At the B3LYP-D4/C-PCM level, the aqueous cleavage of the Si-Cl bond of Si(SiH3)3-Cl (a cluster model of silicon after a halogen's etch) by acid hydrolysis with H3O⁺ (4 further explicit waters, etchant at 1 mol/L, associative path) (remark: this method missed its lab check; probably too high, as the hydronium must stay beside the bond) shows a Gibbs free energy increase at 25 °C between the two points that define the ωB97M-V barrier of 65.8 kJ/mol. According to B3LYP-D4/C-PCM, Si-O scission by HF2⁻(aq) in SiF3-OSn(OH)3 (Sn silicate cluster) (microsolvated by 3 extra waters, 1 mol/L etchant, associative route) (remark: this method missed its lab check; another path, with a much lower barrier, may be taken instead; the metal has fewer neighbors than in many solids, so may react far more easily than its film; the metal may hold too few waters; forms with a further bridge, which can be much lower, were left out) has a Gibbs free energy increase at 25 °C between the two points that define the ωB97M-V barrier of 25.4 kJ/mol. At the B3LYP-D4/C-PCM level, the aqueous cleavage of the Si-O bond of Si(CH3)2-O in the ring Si(CH3)2O(SiH2O) (a cluster model of a low-k organosilicate) by water (helped by H3PO4) (microsolvated by 3 extra waters, 1 mol/L etchant, associative route) (remark: this method missed its lab check) shows a Gibbs free energy increase at 25 °C between the two points that define the ωB97M-V barrier of 38.3 kJ/mol. At the B3LYP-D4/C-PCM level, water-induced Sc–O bond scission in aqueous Sc(OH)2(H2O)-OSc(OH)2(H2O) (a molecular model of Sc2O3) (hydrolytic cleavage in neat water with 3 additional explicit waters) (remark: this method missed its lab check; the metal has fewer neighbors than in many solids, so may react far more easily than its film; the metal may hold too few waters; ωB97M-V's barriers on metals are below measured ones; forms with a further bridge, which can be much lower, were left out) shows a Gibbs free energy increase at 25 °C between the two points that define the ωB97M-V barrier of 30.8 kJ/mol. At the B3LYP-D4/C-PCM level, the aqueous cleavage of the Si-Sb bond of SiH2(OH)-SbH2 (a cluster model of antimony-doped silicon) by NH2O⁻ (3 further explicit waters, etchant at 1 mol/L, associative path) (remark: this method missed its lab check) shows a Gibbs free energy increase at 25 °C between the two points that define the ωB97M-V barrier of 49.8 kJ/mol. At the B3LYP-D4/C-PCM level, the oxidation of the Ge–H bond in the Ge cluster model Ge(GeH3)F2-H by peracetic acid in aqueous solution (extra explicit H2O: 3, etchant: 1 mol/L, reaction type: multistep oxidation) (remark: this method missed its lab check; ωB97M-V's barriers for Ge and SiGe are far above those from measured etch rates) shows a Gibbs free energy increase at 25 °C between the two points that define the ωB97M-V barrier of 101.2 kJ/mol. According to B3LYP-D4/C-PCM, the Si-O hydrolysis step in acidic wet etching of SiO2 (modeled by the Si(OH)3-OSiH3 cluster) with aqueous H3O⁺ (microsolvated by 4 extra waters, 1 mol/L etchant, associative route) (remark: this method missed its lab check; probably too high, as the hydronium must stay beside the bond) has a Gibbs free energy increase at 25 °C between the two points that define the ωB97M-V barrier of 91.9 kJ/mol. At the B3LYP-D4/C-PCM level, the breaking of the Si-O bond in a cluster model of SiO2, SiF3-OSiF3, on reaction with HF2⁻ in the aqueous phase (microsolvated by 3 extra waters, 1 mol/L etchant, associative route) (remark: this method missed its lab check; rough, as its top isn't a saddle) shows a Gibbs free energy increase at 25 °C between the two points that define the ωB97M-V barrier of 22.6 kJ/mol. According to B3LYP-D4/C-PCM, the aqueous cleavage of the Si-N bond of Si(OSiH3)2(NH2)-NHSiH3 (a cluster model of silicon oxynitride) by H2PO4⁻ (3 further explicit waters, etchant at 1 mol/L, associative path) (remark: this method missed its lab check; probably overstates the barrier, as another protonated group would leave first; ωB97M-V's Si-N barriers are far below those from measured etch rates) has a Gibbs free energy increase at 25 °C between the two points that define the ωB97M-V barrier of 25.4 kJ/mol. According to B3LYP-D4/C-PCM, aqueous-phase Si–Br bond breaking by F⁻ attack on a Si(SiH3)3–Br cluster representing silicon after halogen etching (microsolvated by 4 extra waters, 1 mol/L etchant, associative route) (remark: this method missed its lab check; rough, as its top isn't a saddle) has a Gibbs free energy increase at 25 °C between the two points that define the ωB97M-V barrier of 36.4 kJ/mol. According to B3LYP-D4/C-PCM, the breaking of the Zr-O bond in a cluster model of ZrO2, Zr(OH)3-OZr(OH)3, on reaction with HF2⁻ in the aqueous phase (1 M etchant, 6 more waters treated explicitly, bond from the metal to the incoming group forms first) (remark: this method missed its lab check; the metal has fewer neighbors than in many solids, so may react far more easily than its film; the metal may hold too few waters; ωB97M-V's barriers on metals are below measured ones; forms with a further bridge, which can be much lower, were left out) has a Gibbs free energy increase at 25 °C between the two points that define the ωB97M-V barrier of 58.2 kJ/mol. According to B3LYP-D4/C-PCM, Si cluster model Si(SiH3)3-H undergoing Si-H oxidation by aqueous HO2⁻ (multistep oxidation pathway, [etchant] = 1 M, without additional explicit water) (remark: this method missed its lab check; B3LYP-D4 and ωB97M-V disagree, so the saddle may be misplaced; with so few waters the barrier may be far off) has a Gibbs free energy increase at 25 °C between the two points that define the ωB97M-V barrier of 42.9 kJ/mol. According to B3LYP-D4/C-PCM, Hf–O bond cleavage of the Hf(OH)3–OY(OH)2(H2O) cluster (a doped/mixed HfO2 model) by H2O2 in water, O–O bond retained (1 M etchant, 3 more waters treated explicitly, bond from the metal to the incoming group forms first) (remark: this method missed its lab check; the metal has fewer neighbors than in many solids, so may react far more easily than its film; the metal may hold too few waters; ωB97M-V's barriers on metals are below measured ones; forms with a further bridge, which can be much lower, were left out) has a Gibbs free energy increase at 25 °C between the two points that define the ωB97M-V barrier of 63.8 kJ/mol. According to B3LYP-D4/C-PCM, the breaking of the In-As bond in a cluster model of InAs, In(OH)2(H2O)-AsH2, on reaction with OH⁻ in the aqueous phase (hydrolytic pathway, 1 M etchant, 4 added explicit waters) (remark: this method missed its lab check; the metal has fewer neighbors than in many solids, so may react far more easily than its film; the metal may hold too few waters; ωB97M-V's barriers on metals are below measured ones) has a Gibbs free energy increase at 25 °C between the two points that define the ωB97M-V barrier of 127.0 kJ/mol. At the B3LYP-D4/C-PCM level, the aqueous cleavage of the Si-N bond of Si(NHSiH3)2F-NHSiH3 (a cluster model of silicon nitride) by acetic acid (3 further explicit waters, etchant at 1 mol/L, associative path) (remark: this method missed its lab check; ωB97M-V's Si-N barriers are far below those from measured etch rates) shows a Gibbs free energy increase at 25 °C between the two points that define the ωB97M-V barrier of 53.5 kJ/mol. At the B3LYP-D4/C-PCM level, the cleavage of the Si–N bond of the silicon nitride cluster model SiF3-NHSiH3 by HF in aqueous solution (microsolvated by 6 extra waters, 1 mol/L etchant, associative route) (remark: this method missed its lab check; ωB97M-V's Si-N barriers are far below those from measured etch rates) shows a Gibbs free energy increase at 25 °C between the two points that define the ωB97M-V barrier of 36.7 kJ/mol.